{"compound": "α-cristobalite SiO2(101) with 4.9 NH2 per nm²", "system": "etch step (*O)3Si(NH2) + HF(g) → (*O)3SiF + NH3(g) (HF replacing NH2), 1.63 nm² cell", "method": "transition-state theory on r2SCAN+rVV10", "remark": "this method missed its lab check on barriers; the surface is metastable, as it has a lower form", "log10(r/s⁻¹) for barrier crossing per vacant site from the gas at 1 Torr and 250 °C": -0.2, "log10(r/s⁻¹) for barrier crossing per vacant site from the gas at 1 Torr and 600 °C": 0.8, "log base 10 of the per-second reaction rate constant of the adsorbed species at 25 °C": -2.8, "log base 10 of the per-second reaction rate constant of the adsorbed species at 250 °C": 3.7, "log base 10 of the per-second reaction rate constant of the adsorbed species at 600 °C": 7.1}
{"compound": "a-Al2O3 with an areal fluorine density of 7.2×10¹⁴ cm⁻²", "system": "ligand transfer F* + GaCl3 → Cl* + GaFCl2, which hands Cl to a top Al atom (originally bonded to 2 O and 2 F), 1.11 nm² supercell", "method": "transition-state theory on ωB97M-V//r2SCAN+rVV10", "remark": "r2SCAN+rVV10 missed its lab check on barriers; a higher saddle may lie on the way; a lower path may exist; one patch of a glass that a learned potential made; the products lie above the transition state; the surface is metastable, as it has a lower form", "log10(rate/s⁻¹) per free site, from the gas at 1 Torr and 350 °C": 3.5, "log10 of the kinetic constant in s⁻¹ for the adsorbed molecule passing over the barrier at 150 °C": 0.2, "log10 of the kinetic constant in s⁻¹ for the adsorbed molecule passing over the barrier at 250 °C": 2.6, "log10 of the kinetic constant in s⁻¹ for the adsorbed molecule passing over the barrier at 350 °C": 4.2}
{"compound": "Si(100)-(2×1), with one H on each dimer atom", "system": "reaction Si-H* + WCl5 → Si-WCl4* + HCl (ligand exchange on a hydrogen-ended surface), 1.18 nm² cell", "method": "transition-state theory on HSE06-D3(BJ)//r2SCAN+rVV10 with a ωB97M-V cluster correction", "remark": "not checked against measurements", "log10(r/s⁻¹) per free site from the gas at 1 Torr and 100 °C": -2.4, "log10(r/s⁻¹) per free site from the gas at 1 Torr and 200 °C": -1.9, "log10(r/s⁻¹) per free site from the gas at 1 Torr and 300 °C": -1.5, "log10(r/s⁻¹) per free site from the gas at 1 Torr and 400 °C": -1.2, "base-10 log of the elementary-step rate constant, in s⁻¹, from the adsorbed initial state at 100 °C": -1.6, "base-10 log of the elementary-step rate constant, in s⁻¹, from the adsorbed initial state at 200 °C": 1.4}
{"compound": "Ge(100)-(2×1), with one H on each dimer atom", "system": "etch step (*Ge)2(*GeH)Ge(OH) + H2O(g) → (*Ge)(*GeH)Ge(OH)2 + *GeH (H2O breaking the Ge-Ge back bond), 1.28 nm² cell", "method": "transition-state theory on RPBE//r2SCAN+rVV10", "remark": "r2SCAN+rVV10 missed its lab check on barriers", "log10(r/s⁻¹) for barrier crossing per vacant site from the gas at 1 Torr and 25 °C": -24.7, "log10(r/s⁻¹) for barrier crossing per vacant site from the gas at 1 Torr and 250 °C": -13.5, "log10(r/s⁻¹) for barrier crossing per vacant site from the gas at 1 Torr and 600 °C": -7.4}
{"compound": "clean GaN(10-10) surface", "system": "reaction GeH4(g) → GeH3* + H* (dissociative adsorption; GeH3 goes to the N atom and H to the Ga atom) at two top atoms that face each other across a trough (bare Ga and bare N), 1.32 nm² supercell", "method": "transition-state theory on r2SCAN+rVV10", "remark": "this method missed its lab check on barriers", "log10(rate/s⁻¹) per free site from the gas at 1 Torr, 700 °C": 3.3, "log10(rate/s⁻¹) per free site from the gas at 1 Torr, 900 °C": 3.2, "log10(rate/s⁻¹) per free site from the gas at 1 Torr, 1100 °C": 3.2, "log10[k(700 °C)/s⁻¹], starting from the adsorbed state": 10.4, "log10[k(900 °C)/s⁻¹], starting from the adsorbed state": 10.6, "log10[k(1100 °C)/s⁻¹], starting from the adsorbed state": 10.8}
{"compound": "Si0.5Ge0.5(100)-(2×1), with one H on each dimer atom", "system": "etch step (*Ge)(*Si)(*SiH)GeH + HF(g) → (*Si)(*SiH)GeHF + *GeH (HF breaking the Ge-Ge back bond), at the Ge that starts bonded to H at 1.54, Si at 2.40, Si at 2.46 and Ge at 2.44 Å, whose 2.44 Å bond breaks, 1.22 nm² cell", "method": "transition-state theory on HSE06-D3(BJ)//r2SCAN+rVV10", "remark": "r2SCAN+rVV10 missed its lab check on barriers; one random arrangement of the alloy", "log10(r/s⁻¹) for barrier crossing per vacant site from the gas at 1 Torr and 25 °C": -24.5, "log10(r/s⁻¹) for barrier crossing per vacant site from the gas at 1 Torr and 250 °C": -12.6, "log10(r/s⁻¹) for barrier crossing per vacant site from the gas at 1 Torr and 600 °C": -6.2, "log base 10 of the per-second reaction rate constant of the adsorbed species at 25 °C": -18.4, "log base 10 of the per-second reaction rate constant of the adsorbed species at 250 °C": -5.4}
{"compound": "one-layer WS2", "system": "etch step O3(g) → O (on 1 S) + O2 (near the surface, with no covalent bond to it) (O3 breaking its O-O bond), 1.39 nm² supercell", "method": "transition-state theory on r2SCAN+rVV10", "remark": "not checked against measurements; a spin crossing wasn't calculated", "log10(rate/s⁻¹) per free site, from the gas at 1 Torr and 25 °C": -4.9, "log10(rate/s⁻¹) per free site, from the gas at 1 Torr and 250 °C": -1.5, "log10(rate/s⁻¹) per free site, from the gas at 1 Torr and 600 °C": 0.5, "log10 of the kinetic constant in s⁻¹ for the adsorbed molecule passing over the barrier at 25 °C": 1.7, "log10 of the kinetic constant in s⁻¹ for the adsorbed molecule passing over the barrier at 250 °C": 6.5, "log10 of the kinetic constant in s⁻¹ for the adsorbed molecule passing over the barrier at 600 °C": 9.0}
{"compound": "diamond(100)-(2×1) with F on both atoms of every dimer, one each", "system": "etch step (*C)2(*CF)CF + F(g) → (*C)2CF2 + *CF• (F• breaking the C-C dimer bond), 1.01 nm² supercell", "method": "transition-state theory on r2SCAN+rVV10", "remark": "this method missed its lab check on barriers; semilocal DFT tends to lower or remove radicals' barriers", "log10(rate/s⁻¹) per free site, from the gas at 1 Torr and 25 °C": -32.9, "log10(rate/s⁻¹) per free site, from the gas at 1 Torr and 250 °C": -17.2, "log10(rate/s⁻¹) per free site, from the gas at 1 Torr and 600 °C": -8.8, "log10 of the kinetic constant in s⁻¹ for the adsorbed molecule passing over the barrier at 25 °C": -27.0}
{"compound": "InN (000-1) face covered with adsorbed hydrogen", "system": "reaction H(g) + H* → H2(g) (abstraction by a radical) at a surface N atom, three-quarters of the surface atoms H-terminated, A = 1.30 nm² per cell", "method": "transition-state theory on RPBE//r2SCAN+rVV10", "remark": "r2SCAN+rVV10 missed its lab check on barriers; a lower path may exist", "log10(rate/s⁻¹) per free site from the gas at 1 Torr, 400 °C": 4.2, "log10(rate/s⁻¹) per free site from the gas at 1 Torr, 550 °C": 4.5, "log10(rate/s⁻¹) per free site from the gas at 1 Torr, 700 °C": 4.6}
{"compound": "clean InP(110) surface", "system": "reaction H2Se(g) → SeH* + H* (dissociative adsorption; SeH goes to the In atom and H to the P atom) at two bonded surface atoms (bare In and bare P), 1.47 nm² supercell", "method": "transition-state theory on ωB97M-V//r2SCAN+rVV10", "remark": "r2SCAN+rVV10 missed its lab check on barriers", "log10(rate/s⁻¹) per free site from the gas at 1 Torr, 400 °C": 1.7, "log10(rate/s⁻¹) per free site from the gas at 1 Torr, 550 °C": 1.9, "log10(rate/s⁻¹) per free site from the gas at 1 Torr, 700 °C": 2.0, "log10[k(400 °C)/s⁻¹], starting from the adsorbed state": 7.0, "log10[k(550 °C)/s⁻¹], starting from the adsorbed state": 8.2, "log10[k(700 °C)/s⁻¹], starting from the adsorbed state": 8.9}
{"compound": "otherwise clean GaAs(111)A with the 2×2 reconstruction", "system": "reaction H2(g) + CH3* → H* + CH4(g) (exchange with a surface group; the molecule's H atom bonds to the surface group's C atom, and the rest of the molecule stays on the surface) at a surface Ga atom, H on an adjacent As, 1.66 nm² surface cell", "method": "transition-state theory on r2SCAN+rVV10", "remark": "not checked against measurements", "log10(rate/s⁻¹) per free site from the gas at 1 Torr, 400 °C": -7.1, "log10(rate/s⁻¹) per free site from the gas at 1 Torr, 550 °C": -5.2, "log10(rate/s⁻¹) per free site from the gas at 1 Torr, 700 °C": -3.9}
{"compound": "OH-covered bixbyite In2O3(111), bridging OH site density 3.4 per nm²", "system": "reaction O-InMe2* + O3 → O-InMe(CH2-OOOH)* (oxidant's insertion; following O-H* + InMe3 → O-InMe2* + CH4; the grafted In is bonded to one O and one OH of the surface), 1.78 nm² supercell", "method": "transition-state theory on ωB97M-V//r2SCAN+rVV10", "remark": "not checked against measurements; a higher saddle may lie on the way; a lower path may exist; one determinant describes ozone poorly", "log10(rate/s⁻¹) per free site from the gas at 1 Torr, 100 °C": -3.6, "log10(rate/s⁻¹) per free site from the gas at 1 Torr, 200 °C": -2.5, "log10(rate/s⁻¹) per free site from the gas at 1 Torr, 300 °C": -1.8, "log10(rate/s⁻¹) per free site from the gas at 1 Torr, 400 °C": -1.2, "log10[k(100 °C)/s⁻¹], starting from the adsorbed state": -1.7, "log10[k(200 °C)/s⁻¹], starting from the adsorbed state": 1.6}